Computed values

rSCAN predicts that MgCd2Zn2Te5 (Imm2) has an electron effective mass of 0.12 electron masses.